Calculated properties

| compound | symmetry | system | functional | remark | result |
|---|---|---|---|---|---|
| cubic ordered Al₀.₇₅In₀.₂₅As | #215 | under uniaxial strain of +1% in the [110] direction | DFT-PBE | - | crystallographic density Dx 4.112 g/cm^3; average nearest-neighbor distance ⟨dNN⟩ 2.513 angstrom; shortest Al nearest-neighbour distance 2.495 angstrom; longest Al–neighbour distance in the first coordination sphere 2.503 angstrom; mean transverse strain ε_trans -0.249 % |
| Ba2ZrHfO6 | P4/mmm | - | MACE-MPA-0 (machine-learned potential) | - | ΔEf -3.45 eV/atom |
| orthorhombic WGeSi | #65 | (001) biaxial strain, ε = -1.2% | DFT-PBE | - | atomic volume 14.3 Å³/atom |
| trigonal magnesium tin phosphide (MgSnP₂) | #156 | - | revPBE | doubtful | isotropic shear modulus μ (Hill approximation) 21.21 GPa; aggregate Young's modulus Y (VRH) 55.41 GPa; elastic constant C11 84.05 GPa; elastic constant C12 43.13 GPa; elastic constant C13 23.44 GPa; elastic constant C33 83.22 GPa |
| tetragonal CuAlSn intermetallic | #107 | - | PET-OMat-S (machine-learned potential) | without LO-TO splitting | highest phonon wavenumber at q = 0 (without LO–TO splitting) 212 cm-1 |
| cubic VSrO₃ | - | at 12 GPa | PBE+U | - | electronic DOS in a window of about ±0.2 eV centered on the Fermi energy 0.259 states/eV per atom; degree of spin polarisation around EF 100 % |
| tetragonal ordered Ga₀.₅Al₀.₅Bi | #115 | under uniaxial strain of +2% in the [001] direction | PET-OMat-S+D3(BJ) (machine-learned potential) | - | atomic volume 32.5 Å³/atom |
| GeSiN2O | P21 | +1.5% biaxial strain in the (010) plane | DFT-PBEsol | without LO-TO splitting | highest phonon wavenumber at q = 0 (without LO–TO splitting) 973 cm-1 |
| ZrPtS4 | P2/m | -3% biaxial strain in the (100) plane, other dimensions held | PET-MAD-S 1.6+D3(BJ) (machine-learned potential) | - | strain energy per atom 17.91 meV per atom; mean in-plane stress (negative in compression) -4.951 GPa |
| cubic Ag₆SbAsO₈ | #195 | - | DFT (r2SCAN) | - | lattice constant a 6.212 angstrom; crystallographic density Dx 6.731 g/cm^3; average nearest-neighbor distance ⟨dNN⟩ 2.009 angstrom |
| orthorhombic Mn₂Fe₃Ni₇ intermetallic | #69 | (001) biaxial strain, ε = +1% | DFT-PBEsol | - | longest Mn–neighbour distance in the first coordination sphere 2.538 angstrom; out-of-plane strain ε⊥ for the (001) orientation -0.619 % |
| trigonal ordered Ta₀.₅Nb₀.₅N | #156 | - | WC | - | electronic DOS in a window of about ±0.4 eV centered on the Fermi energy 0.299 states/eV per atom |
| SrCoAsO2 | P4/mmm | - | SCAN | - | electronic DOS in a window of about ±0.2 eV centered on the Fermi energy 0.610 states/eV per atom; degree of spin polarisation around EF -15.87 %; highest spin magnetic moment among all atomic sites 1.895 Bohr magnetons |
| tetragonal rubidium copper telluride (RbCuTe) | #129 | (001) biaxial strain, ε = +1% | PET-OMAD-S (machine-learned potential) | without LO-TO splitting | highest phonon wavenumber at q = 0 (without LO–TO splitting) 132 cm-1 |
| ZnTe | F-43m | +1.2% biaxial strain in the (001) plane | BLYP+D3 | - | strain energy per atom 1.404 meV per atom; mean in-plane stress (negative in compression) 0.624 GPa |
| monoclinic ordered Hf₀.₅Zr₀.₅Cl₄ | #3 | (001) biaxial strain, ε = +0.5% | PBE+D3(BJ) | - | theoretical band gap 3.62 eV |